First-principles data

Within PBE0-D3(BJ)//ωB97X-D3(BJ), the gas-phase dissociative ionization e⁻ + Pt(C2Me2)(CO)2 → Pt(C2Me2)(CO) + CO⁺ + 2 e⁻ (C2Me2: 2-butyne) (remark: not checked against measurements) is found to have a thermochemical onset at 0 K of 15.52 eV. the gas-phase dissociative ionization e⁻ + SF5Br → SF4Br⁺ (as loosely held pieces) + F + 2 e⁻ was studied in CCSD(T)//ωB97X-D3(BJ) (remark: not checked against measurements), where its thermochemical onset at 0 K equals 12.78 eV. Within CCSD(T)//ωB97X-D3(BJ), the gas-phase ion-pair formation e⁻ + ReO(NMe2) → ReO⁻ + NMe2⁺ (rearranged) + e⁻ (remark: not checked against measurements; some of this molecule's thresholds have a large triples correction) is found to have a thermochemical onset at 0 K of 8.09 eV. Within PBE0-D3(BJ)//ωB97X-D3(BJ), the gas-phase dissociative electron attachment e⁻ + Fe(CO)4(N2) → Fe(CO)3(N2)⁻ + CO (remark: not checked against measurements; the double hybrid and the other functionals disagree) is found to have a thermochemical onset at 0 K of -0.59 eV. Within CCSD(T)//ωB97X-D3(BJ), the gas-phase dissociative ionization e⁻ + SnMe3(SMe) → SnMe3 + SMe⁺ (rearranged) + 2 e⁻ (remark: not checked against measurements) is found to have a thermochemical onset at 0 K of 11.01 eV. Within B2GP-PLYP-D3(BJ)//ωB97X-D3(BJ), the gas-phase dissociative ionization e⁻ + YCp2Br → YCpBr + Cp⁺ + 2 e⁻ (remark: not checked against measurements) is found to have a thermochemical onset at 0 K of 12.87 eV. the gas-phase ion-pair formation e⁻ + ScEt2(OH) → ScEt2⁺ (rearranged) + OH⁻ + e⁻ was studied in CCSD(T)//ωB97X-D3(BJ) (remark: not checked against measurements), where its thermochemical onset at 0 K equals 9.34 eV. Within r2SCAN-D4//ωB97X-D3(BJ), the gas-phase ion-pair formation e⁻ + CrCpF → CrF⁺ + Cp⁻ + e⁻ (remark: not checked against measurements) is found to have a thermochemical onset at 0 K of 9.65 eV. the gas-phase dissociative ionization e⁻ + Y(NH2)(NMe2)2 → Y(NMe2)2⁺ + NH2 + 2 e⁻ was studied in CCSD(T)//ωB97X-D3(BJ) (remark: not checked against measurements), where its thermochemical onset at 0 K equals 9.37 eV. the gas-phase dissociative electron attachment e⁻ + BH(tBu)2 → B(tBu)2 + H⁻ was studied in CCSD(T)//ωB97X-D3(BJ) (remark: not checked against measurements), where its thermochemical onset at 0 K equals 3.66 eV. the gas-phase ion-pair formation e⁻ + Hf(SiH3)(NMe2)3 → Hf(NMe2)3⁺ + SiH3⁻ + e⁻ was studied in r2SCAN-D4//ωB97X-D3(BJ) (remark: not checked against measurements), where its thermochemical onset at 0 K equals 6.92 eV. the gas-phase ion-pair formation e⁻ + Y(OH)(OEt)2 → Y(OEt)2⁺ + OH⁻ + e⁻ was studied in B2GP-PLYP-D3(BJ)//ωB97X-D3(BJ) (remark: not checked against measurements), where its thermochemical onset at 0 K equals 8.87 eV. Within r2SCAN-D4//ωB97X-D3(BJ), the gas-phase dissociative electron attachment e⁻ + SeH(OSiMe3) → Se(OSiMe3)⁻ + H (remark: not checked against measurements) is found to have a thermochemical onset at 0 K of 0.95 eV. the gas-phase dissociative electron attachment e⁻ + Mo(CO)5(py) → Mo(CO)4(py)⁻ + CO (py: pyridine) was studied in B2GP-PLYP-D3(BJ)//ωB97X-D3(BJ) (remark: not checked against measurements), where its thermochemical onset at 0 K equals 0.48 eV. the gas-phase dissociative ionization e⁻ + Pt(MeCp)HMe2 → PtHMe2 + MeCp⁺ + 2 e⁻ was studied in PBE0-D3(BJ)//ωB97X-D3(BJ) (remark: not checked against measurements; a ground state's spin is unsure), where its thermochemical onset at 0 K equals 11.18 eV. the gas-phase ion-pair formation e⁻ + SnMe3(NiPr2) → SnMe2(NiPr2)⁺ + CH3⁻ + e⁻ was studied in PBE0-D3(BJ)//ωB97X-D3(BJ) (remark: not checked against measurements), where its thermochemical onset at 0 K equals 8.58 eV. the gas-phase dissociative electron attachment e⁻ + Pd(NH2)(hfac) → Pd(NH2) + hfac⁻ (hfac: hexafluoroacetylacetonato) was studied in ωB97M-V//ωB97X-D3(BJ) (remark: not checked against measurements), where its thermochemical onset at 0 K equals -0.96 eV. Within B2GP-PLYP-D3(BJ)//ωB97X-D3(BJ), the gas-phase dissociative electron attachment e⁻ + TeCl(OSiMe3) → Te(OSiMe3) + Cl⁻ (remark: not checked against measurements) is found to have a thermochemical onset at 0 K of -0.87 eV. Within PBE0-D3(BJ)//ωB97X-D3(BJ), the gas-phase dissociative ionization e⁻ + SiMe(NMe2)3 → SiMe(NMe2)2 + NMe2⁺ (rearranged) + 2 e⁻ (remark: not checked against measurements) is found to have a thermochemical onset at 0 K of 9.84 eV. Within ωB97M-V//ωB97X-D3(BJ), the gas-phase dissociative electron attachment e⁻ + Zr(vinyl)(NMe2)3 → Zr(NMe2)3 + C2H3⁻ (remark: not checked against measurements) is found to have a thermochemical onset at 0 K of 2.91 eV. the gas-phase dissociative electron attachment e⁻ + LaH(OEt)2 → LaH(OEt) + OEt⁻ was studied in PBE0-D3(BJ)//ωB97X-D3(BJ) (remark: not checked against measurements), where its thermochemical onset at 0 K equals 3.09 eV. the gas-phase dissociative ionization e⁻ + BMe2(NiPr2) → BMe2 + NiPr2⁺ (rearranged) + 2 e⁻ was studied in B2GP-PLYP-D3(BJ)//ωB97X-D3(BJ) (remark: not checked against measurements), where its thermochemical onset at 0 K equals 9.65 eV. the gas-phase dissociative electron attachment e⁻ + Co(MeCp)(chd) → Co(chd) + MeCp⁻ (chd: 1,3-cyclohexadiene) was studied in r2SCAN-D4//ωB97X-D3(BJ) (remark: not checked against measurements; the double hybrid and the other functionals disagree; a ground state's spin is unsure), where its thermochemical onset at 0 K equals 2.99 eV. Within PBE0-D3(BJ)//ωB97X-D3(BJ), the gas-phase dissociative electron attachment e⁻ + AsMe2(tBu) → AsMe(tBu)⁻ + CH3 (remark: not checked against measurements) is found to have a thermochemical onset at 0 K of 1.94 eV. the gas-phase dissociative ionization e⁻ + SiF3(hmds) → SiF2(hmds)⁺ (rearranged) + F + 2 e⁻ (hmds: bis(trimethylsilyl)amido) was studied in PBE0-D3(BJ)//ωB97X-D3(BJ) (remark: not checked against measurements), where its thermochemical onset at 0 K equals 12.20 eV. Within ωB97M-V//ωB97X-D3(BJ), the gas-phase dissociative electron attachment e⁻ + NiMe2(cod) → NiMe2⁻ + cod (cod: 1,5-cyclooctadiene) (remark: not checked against measurements) is found to have a thermochemical onset at 0 K of -0.20 eV. Within CCSD(T)//ωB97X-D3(BJ), the gas-phase ion-pair formation e⁻ + GeMe3(OMe) → GeMe2(OMe)⁺ + CH3⁻ + e⁻ (remark: not checked against measurements) is found to have a thermochemical onset at 0 K of 9.72 eV. the gas-phase dissociative ionization e⁻ + Sb(NMe2) → Sb + NMe2⁺ (rearranged) + 2 e⁻ was studied in PBE0-D3(BJ)//ωB97X-D3(BJ) (remark: not checked against measurements; a ground state's spin is unsure), where its thermochemical onset at 0 K equals 7.75 eV. the gas-phase dissociative ionization e⁻ + MnCp(CO)2(N2) → MnCp(CO)2⁺ + N2 + 2 e⁻ was studied in ωB97M-V//ωB97X-D3(BJ) (remark: a ground state's spin is unsure), where its thermochemical onset at 0 K equals 7.33 eV. Within CCSD(T)//ωB97X-D3(BJ), the gas-phase dissociative ionization e⁻ + SnHEt3 → SnHEt2 + C2H5⁺ + 2 e⁻ (remark: not checked against measurements) is found to have a thermochemical onset at 0 K of 10.89 eV. Within ωB97M-V//ωB97X-D3(BJ), the gas-phase dissociative ionization e⁻ + AsMe2(NiPr2) → AsMe(NiPr2) + CH3⁺ + 2 e⁻ (remark: not checked against measurements) is found to have a thermochemical onset at 0 K of 12.37 eV. the gas-phase dissociative ionization e⁻ + SbCl2(NEtMe) → SbCl(NEtMe)⁺ + Cl + 2 e⁻ was studied in r2SCAN-D4//ωB97X-D3(BJ) (remark: not checked against measurements), where its thermochemical onset at 0 K equals 10.14 eV.